r²SCAN+rVV10 gives antipolar orthorhombic (Pbca) Hf0.5Zr0.5O2 with Gd on 6.25% of the cation sites and compensating vacancies on 1.56% of the O sites (clamped to the polar phase's (001) plane at 0% biaxial strain, in its own lowest orientation, one quasi-random Hf15Zr15Gd2O63 cell) (remark: not checked against measurements) a smallest pseudocubic lattice constant of 5.058 Å, an intermediate axis length of the pseudocubic unit cell of 5.084 Å and a long-axis lattice parameter of the pseudocubic cell of 5.269 Å.
RPBE//r²SCAN+rVV10 gives the reaction HF(g) → HF(surface, split or whole) on GaN(10-10) slab with 4.1 HF per nm² adsorbed on its originally bare surface (0.99 nm² cell) (remark: not checked against measurements) a coverage-averaged reaction energy, 0 → this coverage of -2.37 eV and a mean differential reaction energy over the coverage step from 3.0 per nm² to this coverage of -2.47 eV.